Task: estimate the HSE result for a (310)-oriented surface of Cu2SiSe2S [Cmc21] (top layer Se (out of SiSe2S), then Cu, SiSeS (out of SiSe2S) and Cu, from the bulk band edges).
Answer: electron affinity 3.8 eV

Task: estimate the r²SCAN result for BaCu2SiSe4 [P3221].
Answer: nearest neighbours (Si–Se) 2.29 Å, nearest neighbours (Cu–Se) 2.44 Å and nearest neighbours (Ba–Se) 3.30 Å